[detailed balance with unit sticking on r2SCAN+rVV10//rev-vdW-DF2] CH3 adsorbate on Ru(10-11) (remark: the same calculation in rev-vdW-DF2 missed its lab check on binding energies): log10(kd/s⁻¹) for desorption at 200 °C = -11.1, log10(kd/s⁻¹) for desorption at 300 °C = -6.3, log10(kd/s⁻¹) for desorption at 400 °C = -2.9
[r2SCAN + a Boltzmann size-effect model] tetragonal YRh2Si2 [I4/mmm], (111) top surface, current along [1-10], single crystal with fully diffuse surfaces (remark: not checked against measurements; its bulk resistivity comes from a calculation that missed its lab check): 295 K resistivity of a 5 nm-thick film = 43.7 uOhm cm, 295 K resistivity of a 10 nm-thick film = 34.6 uOhm cm, 295 K resistivity of a 20 nm-thick film = 29.8 uOhm cm
[r2SCAN on HSE06 geometries] cubic In2O3, Zn dopant on an In site, charge +1, spin 1, on the In site with 6 O at a mean 2.19 Å, about C2 symmetry, nucleus: In with 6 O at 2.14 to 2.21 Å, 2.16 Å from the atom with the most spin, mean of 2 alike (remark: a lower, rearranged state exists): CQ(¹¹⁵In) = -79.8 MHz, ∫(ρ↑ − ρ↓) dV over the atom's Voronoi cell = -0.009 electrons
[r2SCAN+rVV10] polar orthorhombic (Pca21) Hf0.5Zr0.5O2 with In on 3.12% of the cation sites and Ta on 3.12% of the cation sites, stress-free, one quasi-random Hf15Zr15InTaO64 cell (remark: not checked against measurements): calculated bandgap energy (counting any defect levels) = 4.20 eV
[rev-vdW-DF2] Al(C2H5)Cl2 on Al/Rh-terminated RhAl(110): d_max(Al-Cl) within the adsorbate = 2.55 Å
[rev-vdW-DF2] Si(111) with every atop Si site capped by one H atom, ordered monolayer of the alkene C14H25F3 (Si-H* + R-CH=CH2 → Si-CH2CH2R*, R = 12,12,12-trifluorododecyl), 3.91 molecules per nm², 2 per cell (remark: this kind of calculation missed its lab check; such changes were mostly too negative): ΔΦ (vacuum level shift, no band bending) = 0.36 eV
[r2SCAN + T-matrix and Boltzmann transport] cubic AlSb [F-43m], Si dopant on a Sb site, charge -1, no free-carrier scattering, 1e20 defects/cm³ (remark: this method missed its lab check on dopants that give free carriers): average mass-only phonon-defect scattering rate at 0.5 THz = 0.038 ns⁻¹, average mass-only phonon-defect scattering rate at 1 THz = 0.62 ns⁻¹, average mass-only phonon-defect scattering rate at 1.5 THz = 3.9 ns⁻¹, average mass-only phonon-defect scattering rate at 2 THz = 15 ns⁻¹, average mass-only phonon-defect scattering rate at 3 THz = 76 ns⁻¹
[r2SCAN+rVV10//rev-vdW-DF2] elementary step *Al(C2H5)2(acac) → *Al(C2H5)2 + *acac on the Al/Ir termination of IrAl(110), acac: acetylacetonate (remark: the same calculation in rev-vdW-DF2 missed its lab check; a bond is so stretched that an adsorbate may be little more than its pieces; the barrier may be far too high, as the path may not begin at the reactant's lowest pose): activation energy from the adsorbed reactant = 1.05 eV
[ωB97M-V//ωB97X-D3(BJ)] reactant complex of the gas-phase reaction MoO2Br2 + Si(OOH)(OSiH3)3 → MoO2(OOSi(OSiH3)3)Br + HBr, singlet; second reactant: a molecular model of a hydroperoxide; surface modeled: silica (remark: not checked against measurements): ΔH_298 with respect to the isolated reactants = -48.2 kJ/mol
[r2SCAN+rVV10] a shorted capacitor of tetragonal (P4mm) BaTiO3 (001) between V(001) electrodes, 17 cation planes thick, ending in BaO, bcc V strained to fit the film, abrupt single-domain model, polarity named as it started (remark: not checked against measurements; the electrode is strained by up to 5.9%; the film lost most of its polarization as it relaxed; carriers spilled into the film in r2SCAN+rVV10, so barriers and fields reflect a pinned band edge, not the interface): OOP polarization at E = 0 for the atomic configuration at the center of the film = 5.6 μC/cm²
[PBE0-D3(BJ)//ωB97X-D3(BJ)] gaseous WCl5, name: tungsten pentachloride (remark: not checked against measurements): vertical ionization energy = 8.68 eV, IE_ad = 8.55 eV, vertical electron affinity EA_v = 3.08 eV, EA_ad = 3.30 eV, vertical photodetachment energy of the anion = 3.54 eV
[transition-state theory on r2SCAN+rVV10] bare Mo(110) surface, reaction Hf(NMe2)4 → C8H23HfN4* + H* (by C-H scission; Hf(NMe2)4 = tetrakis(dimethylamido)hafnium) at a full inhibitor layer of butanethiol (bound by BuSH → C4H9S* + ½ H2; 5.9 per nm²), less one molecule per cell,, 1.54 nm² cell, gas at 10 Pa (remark: not checked against measurements; a higher saddle may lie on the way; an unconfirmed saddle; with estimated vibrations): Arrhenius activation energy for reaction from the adsorbed state (250 °C) = 2.38 eV, log10 of the attempt frequency for reaction from the adsorbed state in s⁻¹ at 250 °C = 9.1, log10 of the forward rate constant from the adsorbed state (s⁻¹) at 250 °C = -13.8, base-10 logarithm of the reactive sticking coefficient, 250 °C = -28.5
[hybrid DFT (HSE06)] baddeleyite (ZrO2), In dopant on a Zr site, net spin 2 μB at charge +1 and 1 μB at charge 0 (remark: the same atoms are lower as another defect; the host also self-traps holes; such energies were too low in their lab check): vertical hole photoionization energy of the defect in charge state +1 = 1.64 eV
[r2SCAN+rVV10] Ti_4 cluster on low-cristobalite SiO2(101) with 4.9 single silanol groups per square nanometre, lowest heaped or upright form (remark: may include a change of the surface itself): shortest Ti-Ti distance in the cluster = 2.31 Å, minimum distance to surface O atoms = 2.01 Å, qB(cluster) = 1.54 e, Hirshfeld-partitioned net spin moment on the supported cluster = 4.0 μ_B, cluster adhesion energy referenced to the unrelaxed gas-phase cluster in its supported shape (positive means bound) = 3.39 eV
[r2SCAN + transition-state theory with a kT/h prefactor] •Si≡Si3 defect near the Si2N2O/Si(001) interface, 1.0 Å into the Si from interface 2, total charge -1, reaction: Si-H → H in one of that atom's back bonds (remark: one path at one site in one model; a carrier stays in the bands, so the reacting atoms have another charge; the same calculation in HSE06 missed its lab check): decadic logarithm of the forward rate constant in 1/s, corrected for zero-point energy, at 125 °C = -7.0, decadic logarithm of the forward rate constant in 1/s, corrected for zero-point energy, at 400 °C = 1.3, log10 of the ZPE-corrected reverse rate constant in s⁻¹ at 125 °C = 10.2, log10 of the ZPE-corrected reverse rate constant in s⁻¹ at 400 °C = 11.6
[RPBE//r2SCAN+rVV10] bilayer-stepped 4H-SiC(0001), otherwise H-saturated, reaction C2H2(g) → C2H2* (addition to dangling bonds; one C atom bonds to each site) at an atom of a step's edge and a top atom bonded to it (bare C and bare Si), 2.62 nm² cell (remark: r2SCAN+rVV10 missed its lab check on barriers): activation barrier from the adsorbed state = 0.07 eV, apparent activation energy (TS relative to the separated reactants) = 0.03 eV, reverse reaction barrier = 2.31 eV
[HSE06 on r2SCAN geometries] low-density amorphous InGaZnO4 (4.75 g/cm³), Ga atom (bonded to 4 O; 3.34 Å from the defect) at interstitial H (charge +1; as a hydroxyl; nearest metals In at 2.5 Å, In at 2.5 Å, Zn at 2.6 Å, In at 2.7 Å and In at 2.7 Å) (remark: such values missed their lab check; a learned potential made the glass): NQCC C_Q for Ga-71 = -10.7 MHz
[ωB97M-V//ωB97X-D3(BJ)] gas-phase dissociative electron attachment e⁻ + Se(OH)(OMe) → Se(OMe) + OH⁻ (remark: not checked against measurements): thermochemical threshold Eth(0 K) = 1.14 eV
[CCSD(T)//ωB97X-D3(BJ)] H-loss channel forming SiHFCl⁻ in DEA to gaseous SiH2FCl (remark: not checked against measurements): thermochemical threshold Eth(0 K) = 1.96 eV
[LDA on r2SCAN+rVV10 geometries] vacuum-separated HfO2 (100) slab containing 8 cation planes and constructed from the tetragonal structure (space group P42/nmc), indexed on a 3.6 × 3.6 × 5.2 Å cell, with 1 × (O replaced by 2 Cl) on each face per 37 Å² cell (remark: not checked against measurements; it may have no barrier to the lower form; rough, as the bare film leaves this phase; only metastable): energy of the exchange reaction between the bare film and HCl, evolving H2O, per O replaced by 2 Cl (negative if exothermic) = -1.930 eV
[B2GP-PLYP-D3(BJ)//ωB97X-D3(BJ)] gas-phase ion-pair formation e⁻ + Y(iPr-fmd)2 → Y(iPr-fmd)⁺ + iPr-fmd⁻ + e⁻, iPr-fmd: N,N'-diisopropylformamidinato (remark: not checked against measurements): thermochemical threshold Eth(0 K) = 7.75 eV
[ωB97X-D3(BJ)] gas-phase reaction CH3CH2OH + SiF(OSiH3)3 → HF + Si(OSiH3)3(OCH2CH3), second reactant: a molecular model of a fluoride; surface modeled: silica: new H–F bond length in the first product = 0.93 Å, Mayer bond order of the new H-F bond in the first product = 0.97, Si–O internuclear separation for the new bond in the second-listed product = 1.63 Å, MBO of the newly formed Si–O bond in product 2 = 1.22, Hirshfeld atomic charge of silicon at the reaction centre in the second product = 0.60 e
[r2SCAN-D4//ωB97X-D3(BJ)] gas-phase dissociative electron attachment e⁻ + HfCl3(StBu) → HfCl3 + StBu⁻ (remark: not checked against measurements): thermochemical threshold Eth(0 K) = 1.94 eV
[HSE06 ΔSCF] SiO2 on Si3N4, Si atom (bonded to 3 O at 1.70 to 1.74 Å; 1.7 Å from the defect's centre; 1.7 Å into the amorphous SiO2 from the interface) at an O vacancy (charge -1; spin moment 1 μB; 2.7 Å into the amorphous SiO2 from the interface) in a stack (remark: atoms' shifts narrowly missed their lab check; one small model of the interface; the mean of any spin-split line; the frozen core made Si's shifts 12% too large in test molecules; includes this model's interface dipole): ΔEB(Si 2p) referenced to the average line position inside the a-Si3N4 layer without the defect = -1.49 eV
[binary-encounter-Bethe (BEB) theory on Hartree-Fock orbitals with an ωB97M-V threshold] gaseous HfCl3(dmp), name: trichloro(3-dimethylaminopropyl)hafnium (remark: not checked against measurements; Hartree-Fock's electronic state may differ from DFT's): peak electron-impact total ionization cross section (TICS) = 27.3 Å², electron energy at the ionization cross section maximum = 74 eV
[detailed balance with unit sticking on rev-vdW-DF2] CH2NH on Ni/Si-terminated NiSi(111) (remark: this method missed its lab check on binding energies): log10(kd/s⁻¹) for desorption at 200 °C = -7.0, log10(kd/s⁻¹) for desorption at 300 °C = -2.6, log10(kd/s⁻¹) for desorption at 400 °C = 0.4
[DD-RSH-CAM] monoclinic ScAl7N8 [Cm], Ti dopant on an Al site, an ordered alloy, on the 2a site with 4 N neighbours at a mean 1.91 Å: shortest Ti–N bond length, q = +1 = 1.88 Å, off-centre displacement of the Ti atom at charge +1 = 0.04 Å, shortest Ti–N bond length, q = 0 = 1.98 Å, off-centre displacement of the Ti atom at charge 0 = 0.14 Å, shortest Ti–N bond length, q = -1 = 2.01 Å, off-centre displacement of the Ti atom at charge -1 = 0.19 Å
[LC-ωPBE-D3(BJ)/SMD//B3LYP-D4 with no outer waters] the aqueous conversion of C7H5NO4 (singlet, protonated at carboxyl O ×2) to C7H5NO4 (singlet, protonated at carboxyl O and ring N), ligand, in any protonation state: dipicolinate (remark: not checked against measurements): ΔG° at 25 °C = 10.7 kJ/mol
[PBE0-D3(BJ) on r2SCAN+rVV10 geometries] OSG (SiCOH) with one methyl group per Si atom (modeled as Si22C22O33H66), reaction Si-O + H2O → Si-OH + H-O of one molecule with one Si-O bond, at one 1.65 Å bond picked for a low transition state and for a low product, with the attacked Si bonded to 3 O and 1 C, and the leaving O to 2 Si at an angle of 128° to the bond (remark: the glass is a bond-switching model): calculated E_LUMO − E_HOMO at Γ for the starting cell without the molecule = 7.60 eV, calculated supercell band gap at Γ with the unreacted molecule nearby = 7.67 eV, calculated Eg(Γ) at the transition state = 7.55 eV, calculated cell bandgap at the Γ point after the reaction = 7.63 eV
[CCSD(T)//ωB97X-D3(BJ)] gaseous GeH3(OH), name: hydroxygermane (remark: not checked against measurements): vertical ionization energy = 11.20 eV, IE_ad = 10.80 eV
[r2SCAN molecular dynamics] bare Pt(111) surface, one impact of a neutral 4 eV Xe atom, incident at 45° from the normal, on a line that passes 0.97 Å from Pt at the top and 1.34 Å from Pt at the top, slab at 0 K, depths below the host's highest atom, negative above it (remark: one trajectory, not a mean): E_kin,slab(t = 166.8 fs) = 0.52 eV, E_kin,slab(t = 172.8 fs) = 0.58 eV, E_kin,slab(t = 244.8 fs) = 0.46 eV, E_kin,slab(t = 280.8 fs) = 0.39 eV, E_kin,slab(t = 316.8 fs) = 0.54 eV, E_kin,slab(t = 388.8 fs) = 0.83 eV
[PBE0-D3(BJ)//ωB97X-D3(BJ)] gas-phase ion-pair formation e⁻ + InCl2(OSiMe3) → InCl2⁻ + OSiMe3⁺ (rearranged) + e⁻ (remark: not checked against measurements): thermochemical threshold Eth(0 K) = 6.33 eV